According to LDA, Ge_Al in CaCu2Al2 (I4/mmm, tetragonal) (1-in-10 replacement) has a density of states within about 0.4 eV of the Fermi energy of 0.461 states/eV per atom. According to HSE06, Ti4Fe2Ir4Pd2ZnGa3 (Fmm2, orthorhombic) has a calculated E_gap of 0.00 eV. According to GAM, Sn_C in Ge6Si3C (I-4m2, tetragonal) (1-in-5 replacement) (remark: doubtful: it includes the strain energy of another functional's geometry) has an energy of substitution of -3.06 eV. According to PBEsol, CuZn2Al (Pmmn, orthorhombic) has a density of states within about 0.2 eV of the Fermi energy of 0.213 states/eV per atom. At the BEEF-vdW level, the (010) surface of InGaB2As4 (P1) (9.2 Å film) shows a VBM depth below vacuum of 5.19 eV. At the MACE-MPA-0+D3(BJ) (machine-learned potential) level, V_S^{×} (site 2 of 3) in In8Te2Se3S3 (Pm, monoclinic) (32-atom cell, μi = μi(pure element)) shows a formation energy of 2.63 eV. According to SG4, a (100)-oriented surface of CaPtCuGa2 (P4/nmm, tetragonal) (film thickness 6.4 Å) has a vacuum work function of 3.81 eV. According to PBEsol, MnNb2Ge (Ama2, orthorhombic) has a bulk modulus K of 208 GPa. At the PBEsol level, Ir substituting for Pt (next to 3 Ni and 9 Pt) in Pt3Ni4 (R-3m) (8.33% Ir) shows a density of states within about 0.4 eV of the Fermi energy of 1.491 states/eV per atom, a spin polarisation near the Fermi level of -45.84 %, a total magnetization of the cell of 12.69 μ_B and a largest single-site spin moment (m_max) of 0.733 μ_B. At the r2SCAN level, ScZrTiAl (P4/nmm, tetragonal) shows a density of states within about 0.2 eV of the Fermi energy of 0.864 states/eV per atom. At the HSE12s level, the (100) surface of Ta5Ga3 (I4/mcm) (10.2 Å film) shows a density of states within about 0.2 eV of the Fermi energy of 0.594 states/eV per atom. At the PBEsol level, a (110)-oriented surface of In8Sn (I4/mmm, tetragonal) (film thickness 13.6 Å) shows a specific surface energy of 0.48 J m-2. At the PET-OMat-S (machine-learned potential) level, AlTe (Fm-3m, cubic) shows a V/N of 25.1 Å^3/atom. At the HSE06 level, Cr_In in zinc blende InN (1-in-16 replacement) (remark: doubtful: it includes the strain energy of another functional's geometry) shows an energy of substitution of -0.09 eV. At the PBEsol level, the (110) surface of Heusler TiCo2Sn (Fm-3m) (6.4 Å film) shows a vacuum work function of 4.41 eV. According to LDA, Cu3Pd5Sn3 (Cm) (remark: doubtful: it includes the strain energy of another functional's geometry) has an E_f of -0.29 eV/atom.